Simulation summary

formula	symmetry	system	method	remark	highest zone-center phonon [cm-1]
TaNiSi	F-43m	-	WC	without LO-TO splitting	307
L12-ordered CrPt3	-	biaxially strained by -1.5% in the (001) plane	PET-OMat-S (machine-learned potential)	without LO-TO splitting	206
Nb3Au	Pm-3n	biaxially strained by -1.5% in the (111) plane	r²SCAN	without LO-TO splitting	230
LaIrAl3	I4mm	-	r²SCAN	without LO-TO splitting	335
InAl3As2SbP	Pm	-	r²SCAN	without LO-TO splitting	380
BeHg3S4	I-42m	-	PBEsol	without LO-TO splitting	506
W3Se4Te2	P-3m1	-	r2SCAN+rVV10	without LO-TO splitting	269
CaScLi2Ga2	P-3m1	biaxially strained by +4.5% in the (0001) plane	PBEsol	without LO-TO splitting	351
Mg2Zr2Li	I4/mmm	-	HSE06	doubtful: it relaxed to a cell whose proportions differ from the given one's by over 8%; without LO-TO splitting	435
NiCuIn4	P4/mmm	at the lattice parameters of NiAgIn4	PET-OMat-S (machine-learned potential)	without LO-TO splitting	147
TiNiGa	P-62m	+1% biaxial strain in the (10-10) plane, other dimensions held	MACE-MPA-0 (machine-learned potential)	without LO-TO splitting	232
Sc2TiGaO	P4/mmm	-	HSE06	without LO-TO splitting	607
CdAgPO4	I-4	-	r²SCAN	without LO-TO splitting	1007
BaCu2Se2	P-3m1	at the lattice parameters of SrCu2Se2	SevenNet-0 (machine-learned potential)	without LO-TO splitting	214
Mg3Al	Fm-3m	-	r²SCAN	without LO-TO splitting	268
GaAlB2N4	Amm2	-	PBEsol	without LO-TO splitting	940
BaAu2P4	Fddd	+1% biaxial strain in the (010) plane	PET-MAD-S 1.6 (machine-learned potential)	without LO-TO splitting	443
NaIF2	P63/mmc	-	vdW-DF3-opt1	doubtful; without LO-TO splitting	468
Ba6HfO8	Fm-3m	-	r²SCAN	without LO-TO splitting	555
BeHgGeSe4	I-4	-	r²SCAN	without LO-TO splitting	478
Nb3B4	Immm	+4.5% shear, axes [010] and [001]	HSE06	without LO-TO splitting	771
Ra2LaSbO6	R-3	-0.75% uniaxial strain along [11-20]	PBEsol	without LO-TO splitting	705
In2AlAs2Sb	P3m1	-	LDA	without LO-TO splitting	314
MnPd2In	Fm-3m	-	HSE06	without LO-TO splitting	181
ordered Hg0.25Zn0.75S0.5Te0.5	P3m1	-	PBEsol	without LO-TO splitting	310
Fe3Al2Ge	P-3m1	-	PET-OMat-S (machine-learned potential)	without LO-TO splitting	366
α-Zn2V2O7	-	+0.75% shear, axes [010] and [100]	r²SCAN	without LO-TO splitting	979
ZnSiPSb	Cc	biaxially strained by -1.5% in the (001) plane	PBEsol	without LO-TO splitting	465
Pt2Cu	I4/mmm	-	r²SCAN	without LO-TO splitting	228
Cs2RbPF6	Fm-3m	at the lattice parameters of Cs2RbAsF6	HSE12s+SOC	without LO-TO splitting	475
TaZr2Te6	P-3m1	-	rVV10	without LO-TO splitting	219
MnHfF6	Fm-3m	-	AM05	without LO-TO splitting	649